First-principles data

HISS gives a neutral Ag vacancy (4-fold site) in Sr2Ag3Zn4Sn (P-4m2) (30-atom cell) a density of states within about 0.4 eV of the Fermi level of 0.362 states/eV per atom.
r2SCAN gives the (110) facet of Co₅Ga₄Al (P4/mmm) (film thickness 8.0 Å) a work function of 4.93 eV.
HISS+SOC predicts that the (11-20) surface of Cd2HgO3 (R-3m) (3.4 Å film) (remark: doubtful: it includes the strain energy of another functional's geometry) has a surface energy of 0.47 J/m².
HSE06 predicts that a neutral N interstitial in YbPtSb (F-43m) (24-atom cell) has a density of states within about 0.4 eV of the Fermi level of 0.832 states/eV per atom.
HSE12s gives the (001) facet of MgLa₂ (Cmcm) (film thickness 5.7 Å) (remark: doubtful: it includes the strain energy of another functional's geometry) a surface energy of 0.73 J/m².
r2SCAN predicts that Fe substituting for Co (site 3 of 3) in Co3Ni5Cu2 (P3m1) (8.33% Fe) has a density of states within about 0.4 eV of the Fermi level of 0.897 states/eV per atom, a spin polarisation near the Fermi level of -68.85 %, a net spin moment of the cell of 37.16 μB and a largest spin moment on one atom of 3.019 μB.
PBEsol+SOC predicts that the (110) facet of TiVRuSn (F4̄3m) (film thickness 4.4 Å) has a magnetic moment of 0.75 μB per atom.
r²SCAN+D3(BJ) gives the (112̄0) facet of SrPtO₃ (R3̄) (film thickness 11.1 Å) a theoretical smallest direct gap of 0.935 eV.
PBEsol gives the (010) surface of YbBr2 (Pnnm) (10.1 Å film) (remark: 4f levels left out) an ionization energy of 7.36 eV.
r²SCAN+SOC predicts that the neutral point defect P_{Se} (site 1 of 2) in Sc₄PSe₂S (P2/m) (relative to the pure elements, supercell of 32 atoms) (remark: doubtful: it includes the strain energy of another functional's geometry) has a formation energy of 0.16 eV.
r2SCAN gives Co substituting for Si in hexagonal diamond Si (P63/mmc) (1 in 36) a lattice constant a of 3.824 Å, a lattice constant c of 6.294 Å, a mean distance from the doped site to its 4 nearest neighbours of 2.244 Å and a change in volume per atom of -0.980 %.
HSEsol gives Ga₂Al₃P₅ (R3m) a theoretical smallest direct gap of 2.819 eV.
r²SCAN-L predicts that LaPtAlSi2 (I4mm) has a density of states within about 0.4 eV of the Fermi level of 0.336 states/eV per atom.
HSE12 predicts that a (110) film of Ru₂Co₂NiSi₁₀ (about 9 Å thick, orientation given in the ordered crystal's axes, with iridium in place of the outermost cobalt) has a theoretical band gap of 0.00 eV.
r2SCAN predicts that the (100) facet of Mo₅Ag (P2/m) (film thickness 8.0 Å) has a work function of 3.96 eV.
PBEsol gives epsilon-Fe₅Al₈ a density of states within about 0.4 eV of the Fermi level of 0.552 states/eV per atom, a spin polarisation near the Fermi level of -50.21 % and a largest spin moment on one atom of 1.770 μB.